{"formula": "In-Zn-O in the amorphous phase (In:Zn at. ratio 1:2)", "case": "O atom (neighbours Zn at 1.95 Å (which has 4 O), Zn at 1.99 Å (3 O), In at 2.11 Å (5 O), In at 2.34 Å (6 O); 2.7 Å from the defect) at an O vacancy holding two H (charge 0; as two H on metals; the missing O was bonded to 1 In and 3 Zn; nearest metals Zn at 1.9 Å, Zn at 2.0 Å, In at 2.1 Å, Zn at 2.7 Å and Zn at 2.9 Å)", "xc": "HSE06 ΔSCF on r²SCAN geometries", "remark": "not checked against measurements; a learned potential made the glass", "core-electron binding energy shift ΔCEBE of O 1s from the O mean in the defect-free film [eV]": 0.64}
{"formula": "diffusion of the interstitial H along the (101)[010] symmetric tilt grain boundary in θ-CuAl2", "xc": "RPBE", "remark": "not checked against measurements; a lower structure of the clean boundary exists", "ΔE_m ([010]) [eV]": 0.60, "ΔE_m ([-101]) [eV]": 0.60, "lowest-direction migration energy relative to bulk [eV]": 0.48, "migration barrier in the easiest direction minus the bulk's, plus the segregation energy [eV]": 0.42}
{"formula": "rutile TiO2", "sg": "P42/mnm", "case": "Ta on Ti's site, charge 0, spin 1/2, about C2v symmetry, nucleus: Ti with 6 O at 2.00 to 2.03 Å, with the most spin", "xc": "DD-PBE0 on HSE06 geometries", "remark": "hardly checked against measurements for such a metal; the defect's images may have set the spin's place; the orbital term is left out, and may be large", "A_dip(⁴⁷Ti) (A∥ = A_iso + 2A_dip) [MHz]": 10.3}
{"formula": "zinc-blende-type GaN alloyed with Sr and Hf at cation fractions of 16.7% and 16.7%, respectively", "case": "zero external stress, random alloy modelled by one Ga32Sr8Hf8N48 SQS", "xc": "r²SCAN+rVV10", "ECN of Ga": 3.9, "average bond distance of Ga to its bonded neighbors [angstrom]": 1.967, "ECN of Hf": 4.1, "average bond distance of Hf to its bonded neighbors [angstrom]": 2.059, "ECN of Sr": 4.0, "average bond distance of Sr to its bonded neighbors [angstrom]": 2.429}
{"formula": "a-In–Ga–Zn–O with cation ratio In:Ga:Zn = 4:1:1", "case": "In atom (bonded to 5 O; 3.88 Å from the defect) at an O vacancy holding one H (charge +1; as H on metal; the missing O was bonded to 3 In and 1 Zn; nearest metals In at 2.2 Å, In at 2.3 Å, Zn at 2.5 Å, In at 2.6 Å and Ga at 3.3 Å)", "xc": "r2SCAN", "remark": "such values missed their lab check, which had only other elements; a learned potential made the glass", "indium-115 quadrupolar coupling C_Q [MHz]": -169, "quadrupole asymmetry parameter η": 0.89}
{"formula": "polar orthorhombic (Pca21) HfO2 with La on 6.25% of the cation sites, compensating vacancies on 1.56% of the O sites and uncompensated vacancies on 1.56% of the O sites", "case": "stress-free, one quasi-random Hf30La2O62 cell, uniform polarization reversal with oxygen crossing the cation planes, through Pbcm", "xc": "HSE06 on r²SCAN+rVV10 geometries", "remark": "not checked against measurements; an electronic state is unsure; a structure wasn't relaxed in its final electronic state; sensitive to the k-mesh or electronic state", "energy barrier to polarisation reversal, ΔE_b [meV per formula unit]": 162.7}
{"formula": "bilayer of PtSSe (S-Pt-Se from the bottom) on SnS2 in AbC AcB stacking", "case": "stacking listed bottom to top, anions in uppercase, layers strained to a common in-plane lattice constant", "xc": "rev-vdW-DF2", "remark": "not checked against measurements", "ΔV (top vacuum − bottom vacuum) [mV]": 697.9, "interlayer C-mode frequency (rigid-layer approximation) [cm-1]": 16.8, "wavenumber of the rigid-layer breathing mode [cm-1]": 31.2}
{"formula": "Pd monomer at an A step (square microfacet) on Al(111)", "xc": "transition-state theory on PBEsol with r²SCAN+rVV10's prefactor", "remark": "the same calculation in r2SCAN+rVV10 missed its lab check on barriers; the adatom is metastable, as it's lower once it enters or rearranges the surface", "periphery-diffusion hopping rate per path along the foot of the step at 25 °C [s⁻¹]": 120, "periphery-diffusion hopping rate per path along the foot of the step at 100 °C [s⁻¹]": 15000, "periphery-diffusion hopping rate per path along the foot of the step at 250 °C [s⁻¹]": 3.8e+06, "periphery-diffusion hopping rate per path along the foot of the step at 400 °C [s⁻¹]": 8.1e+07}
{"formula": "c-CeO2(111) (fluorite, Fm-3m, free-standing slab, 6 cation layers)", "case": "p(1×2), clean surfaces, 2 substitutional Gd at Ce sites with 1 O vacancy per 102 Å² cell, dopants in the surface cation layer", "xc": "r²SCAN on r²SCAN+rVV10 geometries", "remark": "not checked against measurements", "solution energy (taking up bixbyite Gd2O3 and giving off fluorite CeO2) [eV per Gd]": 0.236, "change in the vacuum level difference across the slab relative to the undoped slab (surface closer to the dopants minus surface farther away) [eV]": -0.31}
{"formula": "α-gallium(III) nitride", "case": "B-Ca pair (BGa–CaGa), charge -1, atom: Ca with 5 N at 2.22 to 2.89 Å, part of the defect", "xc": "r2SCAN", "ground-state q_Bader(Ca) [e]": 1.45}
{"formula": "(101) surface of α-cristobalite SiO2 with a single-silanol density of 4.9 nm⁻²", "case": "Cl atom (in Cl3V; bonded to V) of the adsorbed product of the step O-H* + VCl4 → O-VCl3* + HCl, adsorbed at an areal density of 0.61/nm²", "xc": "r²SCAN on r²SCAN+rVV10 geometries", "remark": "the product may have lower forms", "ground-state partial charge on Cl from Bader analysis [e]": -0.48, "Bader charge on core-ionised Cl, counting the hole's positive charge [e]": 0.11, "screening electrons gained by the adsorbate with the core hole (Bader count, which overstates charge transfer)": 0.22}
{"formula": "single Cr atom adsorbed at the B step edge (triangular microfacet) of Cu(111)", "xc": "RPBE", "E_step − E_terrace (adatom at the lower step edge) [eV]": -0.557}
{"formula": "ZrSiO4", "sg": "I41/amd", "case": "interstitial N", "xc": "HSE06", "remark": "the guest may have taken a host atom's site; this charge state isn't settled", "minimum N–Si interatomic distance in charge state -3 [angstrom]": 1.65}
{"formula": "surface reaction SiCl4* → SiCl3* + Cl* on NiSi (111), Ni/Si-terminated, carrying 1.9 EtCp per nm² beforehand", "case": "surface cell area 1.54 nm²", "xc": "harmonic transition-state theory on RPBE//rev-vdW-DF2", "remark": "may be too fast, as any rise to the separated fragments isn't counted; the reactant is unbound in this method, so this means little", "decadic logarithm of the forward rate coefficient in s⁻¹ at 200 °C": 1.4, "decadic logarithm of the forward rate coefficient in s⁻¹ at 300 °C": 3.3, "decadic logarithm of the forward rate coefficient in s⁻¹ at 400 °C": 4.7}
{"formula": "MgO", "sg": "Fm-3m", "case": "Co on Mg's site, net spin 1 μB at charge +2 and 0 μB at charge +1", "xc": "HISS + one-dimensional multiphonon theory with HSE06 coupling", "remark": "the spin is unsure; other routes probably dominate; such values missed their lab check badly, and real capture can be far faster", "hole capture cross section by direct multiphonon emission at 300 K for the defect in charge state +1 [cm²]": 2e-23}
{"formula": "SnS-type Janus monolayer PbGeSe2 having Ge–Se atoms on the top face and Pb–Se atoms on the bottom face", "case": "energy-minimized from a polar starting model", "xc": "PBEsol", "remark": "not checked against measurements", "effective charge per metal atom averaged over the polar displacement [e]": 4.8}
{"formula": "carborundum", "sg": "P6_3mc, no. 186", "case": "cleavage along the (10-14) plane, 4H, interlayer spacing 0.16 Å at the cut, complementary Si- and C-terminated faces", "xc": "r2SCAN", "remark": "on a k-mesh that may miss the band edges", "computed E_g with the two halves rigidly pulled apart by 0.15 Å [eV]": 2.54, "computed E_g with the two halves rigidly pulled apart by 0.3 Å [eV]": 2.28, "computed E_g with the two halves rigidly pulled apart by 0.45 Å [eV]": 1.76, "computed E_g with the two halves rigidly pulled apart by 0.6 Å [eV]": 1.16, "computed E_g with the two halves rigidly pulled apart by 0.68 Å [eV]": 0.83, "computed E_g with the two halves rigidly pulled apart by 0.8 Å [eV]": 0.38}
{"formula": "ZrO2 (polar orthorhombic, No. 29) doped with Sc and V on 9.38% and 9.38% of the cation sites respectively", "case": "no applied stress, one quasirandom Zr26Sc3V3O64 supercell, single-domain homogeneous reversal by way of the T phase (P4_2/nmc)", "xc": "r²SCAN+rVV10", "remark": "this method missed its lab check; real films switch at far lower fields", "intrinsic coercive field for forward switching, from the steepest slope of the energy path [MV/cm]": 5.6, "intrinsic coercive field from the maximum slope of the switching path, backward [MV/cm]": 10.1}
{"formula": "(CH3)3CNH2* → CH3C(CH2)(CH3)NH2* + H* on Mo(110), 1.1 C6H5CH3 per nm² precoverage", "case": "surface cell area 1.75 nm²", "xc": "harmonic transition-state theory on rev-vdW-DF2", "remark": "this method missed its lab check on clean surfaces' barriers; may be too fast, as any rise to the separated fragments isn't counted", "decadic logarithm of the forward rate coefficient in s⁻¹ at 200 °C": 6.8, "decadic logarithm of the forward rate coefficient in s⁻¹ at 300 °C": 7.7, "decadic logarithm of the forward rate coefficient in s⁻¹ at 400 °C": 8.4}
{"formula": "reaction 2 Ni(iPr-amd)2(g) + 4 [Al(CH3)2Cl]2(g) → Ni2Al3(s) + 4 Al(iPr-amd)Cl2(g) + Al(CH3)3(g) + 13 CH3(g)", "case": "iPr-amd: N,N'-diisopropylacetamidinate", "xc": "ωB97M-V with measured sublimation enthalpies and rev-vdW-DF2's formation energy of the solid", "remark": "this method missed its lab check", "Δ_rH(298 K) [eV]": 16.16}
{"formula": "Hf(NMe2)4 adsorbed on bare Nb(110)", "case": "coverage 0.81 per nm², intact", "xc": "r²SCAN+rVV10", "remark": "this method missed its lab check", "E_ads (negative for stable adsorption) [eV]": -3.18}
{"formula": "Au", "sg": "Fm-3m", "case": "Na migration by the vacancy mechanism, on Au's site, paired with a vacancy of Au", "xc": "optB86b-vdW on r²SCAN geometries", "remark": "the same calculation in r2SCAN missed its lab check on differences between solutes", "diffusion activation energy at the equilibrium vacancy concentration [eV]": 1.12, "activation energy of diffusion at a fixed vacancy concentration [eV]": 0.51}
{"formula": "a-In–Ga–Zn–O with cation ratio In:Ga:Zn = 1:3:6", "case": "O vacancy holding one H (charge +1)", "xc": "r2SCAN", "remark": "not checked against measurements; a learned potential made the glass; with the core hole its sign may differ; some sites include a lasting rearrangement of the glass", "1σ dispersion of the initial-state O 1s binding energy shift among 24 sites, averaged per site over O within 4 Å of the defect, relative to the same atoms without the defect [eV]": 0.08}
{"formula": "elementary step CH3CHCH2* → CH2CHCH2* + H* on the Cl-precovered (5.1 per nm²) Si-terminated IrSi(011) surface, axes b < a < c", "case": "surface cell area 1.57 nm²", "xc": "RPBE//rev-vdW-DF2", "remark": "not checked against measurements", "energy of reaction with all species adsorbed separately [eV]": 0.05}
{"formula": "β-Si3N4(0001) with 6.0 F and 6.0 NH per nm²", "case": "etch step (*N)2(*NH)SiF + HF(g) + NH3(g) → (*N)(*NH)SiF2 + *NH + NH3(g) (HF breaking the Si-N back bond (to *N), with NH3 as the proton's relay), 1.50 nm² cell", "xc": "HSE06-D3(BJ)//r²SCAN+rVV10 with a CCSD(T) cluster correction", "remark": "r2SCAN+rVV10 missed its lab check on barriers", "forward barrier from the adsorbed state [eV]": 1.28, "E_TS (relative to separated reactants) [eV]": 0.29}
{"formula": "Ga-Zn-O in the amorphous phase (Ga:Zn at. ratio 2:1)", "case": "H atom (of a hydroxyl; nearest O at 0.992 and 1.65 Å; its O has Zn at 1.89 Å (which has 4 O), Zn at 1.89 Å (4 O)) at interstitial H (charge +1; as a hydroxyl; nearest metals Zn at 2.3 Å, Ga at 2.4 Å, Zn at 2.5 Å, Ga at 2.7 Å and Ga at 3.2 Å)", "xc": "LAK on r²SCAN geometries", "remark": "such values missed their lab check, which had only other elements; a learned potential made the glass; includes a lasting rearrangement of the glass", "C_Q (e²qQ/h) of ²H [MHz]": 0.206, "quadrupole asymmetry parameter η": 0.09}
{"formula": "(2×1) Si0.5Ge0.5(100) with one fluorine atom chemisorbed on each atom of the surface dimers", "case": "etch step (*Ge)(*Si)(*SiF)GeF + HF(g) → (*Si)(*SiF)GeF2 + *GeH (HF breaking the Ge-Ge back bond), initial d(Ge–F) = 1.75 Å, d(Ge–Si) = 2.40 and 2.47 Å, d(Ge–Ge) = 2.43 Å at the reacting Ge, cleaved bond 2.43 Å, cell area 1.22 nm²", "xc": "RPBE//r²SCAN+rVV10", "remark": "r2SCAN+rVV10 missed its lab check on barriers; one random arrangement of the alloy", "forward barrier from the adsorbed state [eV]": 1.76, "E_TS (relative to separated reactants) [eV]": 1.63, "reverse barrier [eV]": 0.92}
{"formula": "Al(CH3CH(CH2)CH3) adsorbed on Al-terminated NiAl(100)", "xc": "rev-vdW-DF2", "shortest adsorbate-surface Al-Al bond length [angstrom]": 2.68, "intra-adsorbate Al–C bond length [angstrom]": 2.00, "longest C-C bond length in the adsorbate [angstrom]": 1.54}
{"formula": "In-Ga-O in the amorphous phase (In:Ga at. ratio 1:2)", "case": "O atom (neighbours Ga at 1.91 Å (which has 4 O), Ga at 1.95 Å (4 O), In at 2.15 Å (5 O); 1.7 Å from the defect) at an O vacancy (charge +2; the missing O was bonded to 1 In and 2 Ga; nearest metals Ga at 1.8 Å, In at 2.1 Å, Ga at 2.6 Å, Ga at 3.2 Å and In at 3.3 Å), 1 eV smearing, energy calibration from the experimental ZnO peak position", "xc": "r²SCAN with a full core hole", "remark": "such values missed their lab check; a learned potential made the glass; includes a lasting rearrangement of the glass", "leading-edge position of the O K-edge XAS at σ_abs = 0.25 Mb [eV]": 532.11, "O K-edge XAS intensity-weighted average energy (IWAE, 528–548 eV) [eV]": 538.48, "energy position of peak 1 of 3 in the O K-edge X-ray absorption near-edge structure [eV]": 533.3, "absorption peak position E_peak at the O K edge (peak 2 of 3) [eV]": 537.2, "energy of the 3rd of 3 absorption maxima at the oxygen K edge [eV]": 543.2}
{"formula": "clean (0001) surface of hexagonal La2O3", "case": "Cl atom (bonded to Hf, and to La of the surface; one of 2 alike) of intact adsorbed HfCl4, adsorbed at an areal density of 0.83/nm²", "xc": "r²SCAN ΔSCF on r²SCAN+rVV10 geometries", "remark": "its lab check passed, but had no case like this; a little less sure, as it converged slowly", "Cl 2p3/2 BE (vs. E_vac of the adsorbate-free surface, one-point calibration to experiment) [eV]": 203.48}
{"formula": "hydroxylated bixbyite In2O3(111) with 3.4×10¹⁴ cm⁻² bridging OH groups", "case": "reaction OH* + tBuOH → OtBu* + H2O (surface group's replacement), 1.78 nm² surface cell", "xc": "transition-state theory on RPBE//r²SCAN+rVV10", "remark": "not checked against measurements; the barrier may be largely the molecule's release from another site; the product isn't quite the equation's; the products lie above the transition state", "log k (base 10, s⁻¹) referenced to the adsorbed state, T = 100 °C": 8.3, "log k (base 10, s⁻¹) referenced to the adsorbed state, T = 200 °C": 9.2, "log k (base 10, s⁻¹) referenced to the adsorbed state, T = 300 °C": 9.9}
{"formula": "Mo2C", "sg": "Pbcn", "case": "Si migration by the vacancy mechanism, on Mo's site, paired with a vacancy of Mo, axes a < c < b", "xc": "optB86b-vdW on r²SCAN geometries", "remark": "not checked against measurements", "vacancy–solute binding energy, positive for attraction [eV]": 0.68}